Calculated properties

Q: What does HSE give for Mg2Cd2ZnS5 in #44?
A: The theoretical minimum direct band gap is 3.112 eV and the median optical transition energy is 7.543 eV.

Task: estimate the GGA-PBEsol result for LiZn2ScO4 in Ama2.
Answer: energy relative to the I-42m ordering 16.43 meV atom⁻¹

Task: estimate the PET-MAD-S 1.6+D3(BJ) (machine-learned potential) result for aluminum vanadate (AlVO4) in #141 (remark: without LO-TO splitting).
Answer: highest optical phonon frequency at Γ 992 cm⁻¹

Q: What does GGA-PBEsol give for LaY3Zn3Ga in R-3m (R-3m order with 50% unlike pairs)?
A: The electronic DOS in a window of about ±0.4 eV centered on the Fermi energy is 0.853 states/eV per atom, the shear modulus (VRH average) is 31.85 GPa, the Young's modulus (Voigt–Reuss–Hill average) is 81.82 GPa, the highest zone-center phonon frequency of the computed cell is 165.1 cm⁻¹, the total energy with respect to the R3m configuration with 50% unlike-atom pairs is -3.633 meV atom⁻¹ and the ν (Hill average) is 0.284.

Q: What does HSE give for NbCrMo4 in #65?
A: The B0 is 263 GPa.

Task: estimate the GGA-PBEsol result for AgCdPS4 in #82.
Answer: θD from the mean sound velocity 208.1 K

Task: estimate the PBEsol+SOC result for UFeAs2 in #129 (+2% uniaxial strain along [100]).
Answer: magnetic moment per atom 0.02 μB/atom

Task: estimate the GGA-PBEsol result for Ni5SnAs2 in #71.
Answer: theoretical E_gap 0.00 eV

Q: What does vdW-DF-C09 give for rhombohedral boron nitride?
A: The mh* (harmonic average over directions) is 0.907 m_0.

Q: What does r²SCAN give for Co4Pd3Ir in #71?
A: The degree of spin polarisation around EF is -57.35 % and the maximum atom-resolved spin moment is 2.122 μB.

Task: estimate the rev-vdW-DF2 result for Y3Sc3C2 in #12 (C2/m order with 61% unlike pairs).
Answer: theoretical E_gap 0.00 eV

Task: estimate the GGA-PBEsol result for Bi6Se5 in #12.
Answer: heat of formation -0.18 eV per atom